Calculated properties

## α-aluminum(III) oxide (#167), La_Al–C_O, charge -1, spin 1/2, about C1 symmetry, nucleus: Al with 5 O at 1.89 to 2.04 Å and 1 C at 1.96 Å, 1.96 Å from the atom with the most spin
r2SCAN on HSE06 geometries results
remark: the isotropic part lacks core polarization
isotropic component of the aluminum-27 hyperfine interaction: -27.9 MHz
axial part b of the aluminum-27 hyperfine interaction (A∥ = A_iso + 2b): 1.69 MHz

## As dangling bond (backed by one Al, one Ga and one In) with added SH near the interface of Al2O3 on As-terminated In0.5Ga0.5As(001), bottom As-terminated (001) In0.5Ga0.5As/Al2O3 interface #2, site 0.8 Å into In0.5Ga0.5As
r2SCAN results
remark: one site in one model; the defect moves or rebonds away from this site; the site was built around H, so may be tight; a lower structure may be missing; the passivant also bonds to other atoms; includes a wider rearrangement of the stack; a nearby site is lower; a lower state of another sort isn't counted; not checked against measurements
passivation reaction energy (negative if exothermic) exchanging atoms with orthorhombic S8 and H2 molecules (Fermi level at mid-gap of In0.5Ga0.5As): -0.52 eV
H2S-based passivation reaction energy with 1/2 H2 by-product (negative if exothermic), Fermi energy at mid-gap of In0.5Ga0.5As: -0.24 eV

## adsorbate-free Mo (110) facet, surface Mo atom (bonded to H and 10 Mo, and to Al of the adsorbate; 0.1 Å above the adsorbate-free surface's top heavy atom; one of 3 alike) beside reacted AlH3(NMe3) (split into C3H11AlN (on Mo) and H (on Mo)), θ = 0.89 nm⁻²
RPBE ΔSCF on r2SCAN+rVV10 geometries results
remark: its lab check passed, but had no case like this; other products may be lower
Mo 3d5/2 BE (vs. EF, one-point calibration to experiment): 227.63 eV
Mo 3d5/2 core-level shift with respect to the substrate line: -0.26 eV

## gas-phase abstraction Mo((CH3)3CN)2Cl2 + H → Mo(CH3C(CH2)(CH3)N)((CH3)3CN)Cl2 + H2
PW6B95-D3(BJ)//ωB97X-D3(BJ) results
remark: the same calculation in ωB97M-V missed its lab check on activation energies
enthalpy of the doublet transition state relative to the separated reactants at 298 K: 32.6 kJ/mol

## decomposition of surface-bound HCHO to surface-bound CH2 and O on Ru(0001) with 9.8 coadsorbed CO per nm², 1.02 nm² surface supercell
r2SCAN+rVV10//rev-vdW-DF2 results
remark: the same calculation in rev-vdW-DF2 missed its lab check on clean surfaces' barriers
transition-state energy relative to the adsorbed reactant: 1.01 eV
reverse activation barrier from the separately adsorbed products: 1.84 eV
ΔEa,app (covered − clean), with gas-phase reference states: 0.44 eV

## SiO2 on Si0.75Ge0.25(001) strained to Si, Si dangling bond (backed by two Si and one Ge, a centre of the Pb family) with added H near the interface, 0.9 Å into the Si0.75Ge0.25 from interface 1
HSE06 results
remark: one site in one model
net spin moment, q = 0: 0.00 μ_B

## a-InGaZnO (In:Ga:Zn = 5:1:3), O atom (bonded to 3 In and 1 Ga; 3.42 Å from the defect) at an O vacancy holding one H (charge -1; as H on metal; the missing O was bonded to 2 In and 2 Zn; nearest metals In at 1.6 Å, In at 2.0 Å, Zn at 2.1 Å, Zn at 3.2 Å and Zn at 3.5 Å)
HSE06 on r2SCAN geometries results
remark: such values missed their lab check; a learned potential made the glass; metals trap two of the electrons, and in HSE06 such forms are almost never as stable as charge +1
nuclear quadrupole coupling constant C_Q of ¹⁷O: -2.85 MHz

## Al2O3/Al0.25Ga0.75N(0001) interface, Al atom (bonded to 3 N at 1.85 to 1.88 Å; 2.0 Å from the defect's centre; 3.4 Å into the Al0.25Ga0.75N from the interface at the Ga face (0001) of Al0.25Ga0.75N) at an N vacancy (charge +1; 4.0 Å into the Al0.25Ga0.75N from the interface at the Ga face (0001) of Al0.25Ga0.75N) in a stack
r2SCAN ΔSCF on HSE06 geometries results
remark: atoms' shifts narrowly missed their lab check; one small model of the interface; the glass has partly ordered; the frozen core made Al's shifts 12% off in test molecules
Al 2p binding energy minus its average over interior sites of the Al0.25Ga0.75N without the defect: 0.76 eV

## single interstitial Rh atom in a-Zr2Al2O7, EF = Eg/2 above the VBM
r2SCAN+rVV10 on r2SCAN geometries results
remark: not checked against measurements; a learned potential made the glass
most stable charge state: 1 e

## bare InP(110), C atom (bonded to H and 2 C; one of 3 alike) of intact adsorbed pyridine, coverage 0.68 per nm²
r2SCAN ΔSCF on r2SCAN+rVV10 geometries results
remark: not checked against measurements
initial-state part of the C 1s shift (relative to C bonded to H and 2 C in gaseous pyridine, a mean over 3 such atoms): 1.24 eV

## fluorinated monoclinic HfO2(-111), with 18.3 F per nm², after 4.6 exchanges per nm² of O for 2 F, one impact of a neutral 50 eV Ar atom, incident along the normal, on a line that passes 0.85 Å from F 2.1 Å below the top and 1.61 Å from Hf 2.9 Å below the top, slab at 0 K, depths below the host's highest atom, negative above it
r2SCAN molecular dynamics results
remark: one trajectory, not a mean
change in potential energy ΔU at t = 315.8 fs: 17.73 eV
change in potential energy ΔU at t = 399.8 fs: 15.42 eV

## a shorted capacitor of polar (Pca21) Hf0.5Zr0.5O2 (001) between O-ended IrO2(100) electrodes, 8 cation planes thick, ordered alloy, rutile IrO2 strained to fit the film, abrupt single-domain model, polarization counted from cubic fluorite, with 1/2 O added for each outermost cation at its top interface, polarized toward the top interface, at the interface that the polarization points away from
r2SCAN+rVV10 results
remark: not checked against measurements; an electrode reconstructed
surface density of contacts between the film's Hf and the electrode's O: 6.3 per nm²
shortest contact distance between film Hf and electrode O atoms: 2.22 Å
mean contact distance d(Hf_film–O_electrode): 2.46 Å
surface density of contacts between the film's Zr and the electrode's Ir: 7.6 per nm²
shortest contact distance between film Zr and electrode Ir atoms: 2.97 Å
mean contact distance d(Zr_film–Ir_electrode): 3.42 Å

## Hf–O bond cleavage in the hafnium silicate cluster model HfF3–OSi(OH)3 by HF with H3O⁺ in aqueous solution, pathway with the new ligand coordinating to the metal first, 3 additional explicit waters, preformed etchant complex at 1 mol/L
ωB97M-V/C-PCM//B3LYP-D4 results
remark: this method missed its lab check; the change with temperature is unreliable; B3LYP-D4 and ωB97M-V disagree, so the saddle may be misplaced; the metal has fewer neighbors than in many solids, so may react far more easily than its film; the metal may hold too few waters; ωB97M-V's barriers on metals are below measured ones; forms with a further bridge, which can be much lower, were left out
common logarithm of the transition-state theory (TST) rate per bond per second with 1 molar pre-associated etchant at 80 °C: 9.4

## amorphous TiO2, reaction Ti-O + CH3OH → Ti-OCH3 + H-O of one molecule with one Ti-O bond, at one 1.96 Å bond picked as typical, with the attacked Ti bonded to 6 O, and the leaving O to 3 Ti at angles of 99° and 102° to the bond
rev-vdW-DF2 on r2SCAN+rVV10 geometries results
remark: barely checked against measurements; a learned potential made the glass; other bonds change too; probably about 0.2 eV too low, to judge by coupled cluster on molecules; the search is unsure in glasses with a metal; the attacked bond doesn't fully break
ETS (vs. free gas + empty glass): 3.93 eV

## Ca-doped, O-deficient tetragonal ZrO2 (P42/nmc) with Ca on 6.25% of cation sites and compensating vacancies on 3.12% of O sites, polar-phase (111) in-plane lattice, ε∥ = 0%, this phase in its lowest-energy epitaxial orientation, single quasirandom Zr30Ca2O62 supercell
PBEsol results
remark: the same calculation in r2SCAN+rVV10 missed its lab check
mean static dielectric constant at fixed strain: 44.8
out-of-plane static permittivity at fixed strain, fourfold axis about 55° from the film normal: 39.7
lowest eigenvalue of the clamped static dielectric tensor: 24.9
intermediate principal value of the clamped static dielectric tensor: 42.4
greatest principal value of the static relative permittivity tensor at zero strain change: 67.1

## atomic C adsorbed on the Al-terminated (110) surface of D0₂₃ ZrAl3, 1.47 nm² surface supercell
rev-vdW-DF2 results
remark: the surface itself rearranges; lies above a mixture of thinner and denser layers in rev-vdW-DF2
Φ(θ = 4.1 nm⁻²): 4.48 eV
q_Bader per adsorbate (average, 4.1 nm⁻²): -2.75 e
Φ(θ = 6.1 nm⁻²): 4.33 eV

## a-InGaZnO (In:Ga:Zn = 1:4:1), O atom (bonded to 1 In, 1 Ga and 2 Zn; 3.49 Å from the defect) at an O vacancy (charge 0; the missing O was bonded to 2 Ga; nearest metals Ga at 1.7 Å, Ga at 1.7 Å, Zn at 2.7 Å, Ga at 2.9 Å and Zn at 3.1 Å)
LAK on r2SCAN geometries results
remark: such values missed their lab check; a learned potential made the glass
nuclear quadrupole coupling constant C_Q of ¹⁷O: -1.90 MHz

## hydrolysis of the Si–F bond of Si(OH)3-F in water, no further explicit waters, etchant at 1 mol/L, associative path
LC-ωPBE-D3(BJ)/SMD//B3LYP-D4 results
remark: this method missed its lab check
G_rel of the reactant complex (RC) at 25 °C, with the infinitely separated reactants set to zero: 6.7 kJ/mol
ΔGIM relative to the sum of the isolated reactants (adduct intermediate, T = 25 °C): 40.2 kJ/mol
G_rel of transition state 2 (H transfer and Si–F bond rupture, 25 °C, zero at the isolated reactants): 130.7 kJ/mol
ΔGPC relative to isolated reactants (T = 25 °C): 39.0 kJ/mol

## pristine GaN(10-10), ordered monolayer of the carboxylic acid C12H24O3 (R-COOH → RCOO* + H*, R = 11-hydroxyundecyl, H* on a surface anion), molecules packed at 2.43 per nm², 2 to a cell
r2SCAN+rVV10 on rev-vdW-DF2 geometries results
remark: this kind of calculation missed its lab check; such changes were mostly too negative
ΔΦ (vacuum level shift, no band bending): -1.38 eV

## amorphous InGaZnO4 with 6.9 OH per nm², In atom (in ClHInO; bonded to O and Cl, and to 3 O of the surface) of the adsorbed product of the step O-InCl2* + H2O → O-InCl(OH)* + HCl (earlier: InCl3 monomer binds at O-H and loses Cl as HCl), coverage 0.86 per nm²
r2SCAN ΔSCF on r2SCAN+rVV10 geometries results
remark: its lab check passed, but had no case like this; one small patch, and a learned potential made the glass; the surface is metastable, as it has a lower form; its calibration, in a metal, may not carry over; the product may have lower forms
EB(In 3d5/2) (adsorbate-free surface E_vac = 0, calibrated to one experimental line): 449.90 eV

## In on P's site near the interface of pseudomorphic In0.5Ga0.5As on InP(001), 2.1 Å into the InP from interface 1, at a site bonded to 4 In
HSE06 results
remark: one site in one model
net spin moment, q = 0: 0.00 μ_B
nearest-neighbor distance of the In atom, to In, charge state 0: 2.677 Å
intrinsic atomic orbital charge, In atom, q = 0: -0.17 e

## isolated Ag adatom on strained Ta(110) (in-plane εxx = εyy = −3%)
r2SCAN+rVV10 results
nearest-neighbor Ta distance at the lowest-energy site: 2.75 Å
vertical distance above the outermost atom of the clean surface, at the minimum-energy site: 2.18 Å
q_Bader at the most stable adsorption site: -0.38 e
unsigned Hirshfeld spin moment of the adatom in its ground-state adsorption site: 0.00 μ_B

## β-yttrium(III) fluoride, Br_F center, at the 4c lattice site, which has 3 yttrium and 8 fluorine atoms as neighbours (mean distance 2.63 Å)
DD-RSH-CAM results
closest bromine–yttrium distance, charge state -4: 2.71 Å
Br displacement from the ideal lattice site, charge state -4: 0.38 Å

## gaseous In(NH2)(NHtBu)2⁻, doublet, anion of: amidobis(tert-butylamido)indium
ωB97X-D3(BJ) results
lowest Hirshfeld spin population on one tert-butylamido ligand: 0.10
highest Hirshfeld spin population on one tert-butylamido ligand: 0.13